Computed values

| Formula | Space group | System | Method | Remark | Result |
|---|---|---|---|---|---|
| ScTi2PtN | I4/mcm | - | GAM | - | density of states within about 0.2 eV of the Fermi level 0.509 states/eV per atom |
| MgY₈S₄ | I4/m | (101) surface plane, d_slab = 3.7 Å | LDA | - | density of states within about 0.2 eV of the Fermi level 1.452 states/eV per atom |
| SrAg₂SbAs | P4/nmm | - | r2SCAN+SOC | doubtful | density of states within about 0.2 eV of the Fermi level 0.404 states/eV per atom |
| BaZnAlSi₂ | I4̄m2 | (100) surface plane, d_slab = 6.7 Å | r2SCAN | - | density of states within about 0.2 eV of the Fermi level 0.471 states/eV per atom |
| Sc₂Rh₆B | Fm3̄m | - | HSEsol | - | density of states within about 0.2 eV of the Fermi level 0.469 states/eV per atom |
| MoPd₃ | R3̄m | (112̄0) surface plane, d_slab = 11.0 Å | HISS | - | density of states within about 0.2 eV of the Fermi level 0.597 states/eV per atom |
| BaHfAs₂ | R3̄m | - | PBEsol | - | density of states within about 0.2 eV of the Fermi level 0.188 states/eV per atom; mean Fermi velocity 5.888 10⁵ m/s; shear modulus (Hill average) 40.14 GPa; Young's modulus (Hill average) 101.1 GPa; elastic constant C11 114.0 GPa; elastic constant C12 33.81 GPa |
| NiFe | I41/amd | (101) surface, 12.5 Å film | HSE12s | - | density of states within about 0.2 eV of the Fermi level 0.261 states/eV per atom; spin polarisation near the Fermi level -24.39 %; largest spin moment on one atom 3.424 μB |
| Mn₄AlSnC₂ | P6̄m2 | - | HISS | not the ground state | density of states within about 0.2 eV of the Fermi level 0.277 states/eV per atom; spin polarisation near the Fermi level 16.40 %; largest spin moment on one atom 3.181 μB |
| CeCoC₂ | Cc | (010) surface plane, d_slab = 7.8 Å | r2SCAN+rVV10 | - | density of states within about 0.2 eV of the Fermi level 1.137 states/eV per atom |
| TiGe | - | slab cut parallel to the (001) plane, ca. 9 Å thick, outermost titanium exchanged for hafnium | optB86b-vdW | - | density of states within about 0.2 eV of the Fermi level 0.395 states/eV per atom |
| Hf₃ZrIn₃ | P6₃/m | (0001) surface plane, d_slab = 7.5 Å | PBEsol | - | density of states within about 0.2 eV of the Fermi level 1.153 states/eV per atom |
| SrRhAs | P2₁3 | (001) surface plane, d_slab = 6.5 Å | optB88-vdW | - | density of states within about 0.2 eV of the Fermi level 0.611 states/eV per atom |
| YbPt₃ | Pm3̄m | (111) surface plane, d_slab = 7.0 Å | SOGGA | doubtful | density of states within about 0.2 eV of the Fermi level 1.055 states/eV per atom |
| ordered NiSe₁.₅S₀.₅ | C2/m | two-dimensional structure, 2L | HSE06+D3(BJ) | - | density of states within about 0.2 eV of the Fermi level 0.367 states/eV per atom |
| FeCo₂Pt | I4̄m2 | - | PBEsol | - | density of states within about 0.2 eV of the Fermi level 0.923 states/eV per atom; mean Fermi velocity 3.169 10⁵ m/s; spin polarisation near the Fermi level -49.57 %; shear modulus (Hill average) 103.9 GPa; Young's modulus (Hill average) 271.2 GPa; elastic constant C11 302.0 GPa |